MACE-MPA-0 (machine-learned potential) gives Cd6S5Te (space group P3m1) (-1.5% biaxial strain in the (0001) plane) an energy relative to the unstrained cell of 3.043 meV/atom and a mean in-plane stress, positive in tension of -1.178 GPa.
PET-OMat-S+D3(BJ) (machine-learned potential) gives Pt2S6Sn (space group P-3m1) (-1% biaxial strain in the (0001) plane) an energy relative to the unstrained cell of 2.247 meV/atom and a mean in-plane stress, positive in tension of -1.945 GPa.